r2SCAN predicts that magnesium iridium palladium germanide (Mg4IrPdGe2) in P-6m2 has an E_form of -0.50 eV per atom. HSE06 predicts that strontium nickel phosphide (SrNiP) in P-6m2 has an E_form of -0.89 eV per atom. PBEsol gives NbPt in P4/mmm an E_form of -0.68 eV per atom. optB88-vdW gives MgHg4SeTe4 in R3m an E_form of -0.32 eV per atom. PBEsol gives InAl2As2Bi in Pm an E_form of -0.15 eV per atom. LDA gives Ga5AlPN5 in P3m1 (remark: doubtful: it includes the strain energy of another functional's geometry) an E_form of -0.67 eV per atom. PBEsol gives the Ti-Zr compound Ti5Zr in P-62m an E_form of 0.02 eV per atom. PET-OMat-S (machine-learned potential) predicts that TiTa4 in R-3m has an E_form of 0.04 eV per atom. mBEEF predicts that the Ca-Pt-Rh compound Ca2Pt3Rh in R-3m has an E_form of -0.93 eV per atom. BEEF-vdW predicts that ordered BaIn0.5Al1.5 in Cm (remark: doubtful: it includes the strain energy of another functional's geometry) has an E_form of -0.28 eV per atom. LDA predicts that calcium indium sulfide (CaIn2S4) in Cccm (remark: doubtful: it includes the strain energy of another functional's geometry) has an E_form of -1.10 eV per atom. mBEEF predicts that ordered Ba0.5Sr0.5Mg2 in F-43m has an E_form of -0.08 eV per atom.